First-principles data

Compound & Symmetry & Functional & Remark & Compression modulus [GPa] & measured \\
\hline
O5 Ta2 & #59 & PET-OMAD-S (machine-learned potential) & doubtful & 221 & - \\
Al4 As1 P2 Sb1 & #111 & PBE & - & 68 & - \\
O1 Zn1 & - & PBEsol & - & 146 & bulk modulus 143 GPa (hexagonal, 293 K, polycrystal average from single-crystal data) \\
Al2 As1 Ga1 N2 & #44 & MACE-MPA-0 (machine-learned potential) & - & 119 & - \\
Al1 Ga3 N3 P1 & #156 & PET-MAD-S 1.6 (machine-learned potential) & - & 143 & - \\
Ru2Co3Ag5 & P-6m2 & SevenNet-0 (machine-learned potential) & - & 133 & - \\
Ag1 Au2 Co1 & #12 & EAM (force field) & - & 166 & - \\
Al1 Co1 Mn1 Ta1 & #216 & SevenNet-0 (machine-learned potential) & - & 196 & - \\